DFT results

When a missing Cu atom in CuTb3SiSe7 (P63, hexagonal) is calculated with DD-RSH-CAM (remark: further charges may be stable; 4f levels left out), the ε(+/0) − E_v is 0.26 eV, the donor ionization energy (+/0) is 2.30 eV, the acceptor ionization energy (0/−) is 0.39 eV and the E_c − ε(0/−) is 2.17 eV.
When the W2B(001) surface (I4/mcm, tetragonal) (B termination above 2 W) is calculated with DFT-r2SCAN, the workfunction is 5.0 eV.
When the MnBa2TeO6(110) surface (Fm-3m, cubic) (2 O termination above Ba2MnTeO2, from the bulk band edges) is calculated with r2SCAN+U, the ionization potential is 5.3 eV.
We ran r2SCAN with HSE06 band edges on La on the In site in Ruddlesden–Popper In2La2BaO7 (at the allowed chemical potentials that minimize its formation energy) and found that its formation energy (E_F = E_g/2) is 1.14 eV.